optB88-vdW predicts that ScSe (scandium monoselenide) [P63/mmc] has a density of states within about 0.4 eV of the Fermi level of 0.548 states/eV per atom.

Experiment gives YGa2 (C32, P6/mmm) a band gap of 0 eV (a metal, no gap). vdW-DF-cx predicts that YGa2 [C2/m] has a calculated band gap of 0.00 eV.

HISS gives Yb2PdPtSb2 [P-4m2] (1:1 superlattice) a volume of 24.2 Å³/atom.

r²SCAN predicts that Ti2In [Cmcm] has a volume of 18.4 Å³/atom.

HSE predicts that ZrTaV4 [F-43m] (1:1 superlattice) has a volume of 15.4 Å³/atom.

r²SCAN gives BaPtGaSnGe [Amm2] (2:2 superlattice) a formation energy of -0.71 eV/atom.

EAM (force field) predicts that Mg4NiPdAl2 [P-3m1] (2:2 superlattice) has a volume of 19.6 Å³/atom.

sX-LDA predicts that a two-dimensional (2D) nanosheet of Pb2Bi2S5 (double layer, interlayer rotation 180°, S over a subsurface S site) has a calculated band gap of 0.98 eV.

r²SCAN gives PdRu [P-3m1] (2:2 superlattice) a density of 12.11 g/cm³, a mean distance to the nearest neighbour of 2.638 Å, a lattice constant a of 2.735 Å, a lattice constant c of 8.789 Å, a mean distance from Ru to its 12 nearest neighbours of 2.686 Å and a mean distance from Pd to its 12 nearest neighbours of 2.755 Å.

AM05 predicts that IrSnSe [P21/c] has a hole mass (harmonic mean over directions) of 0.324 m_e.

PET-OMat-S (machine-learned potential) predicts that TaCuNiPd [Pmm2] (2 + 2 superlattice) has a shear modulus (Hill average) of 68.15 GPa, a Young's modulus (Hill average) of 183.1 GPa, a Poisson's ratio (Hill average) of 0.343, a longitudinal speed of sound in a polycrystal of 4.814 km/s, a transverse speed of sound in a polycrystal of 2.351 km/s and an elastic Debye temperature of 327.9 K.

r2SCAN+D3(BJ) predicts that Lu2H2ClI3 [P3m1] has a volume of 23.6 Å³/atom.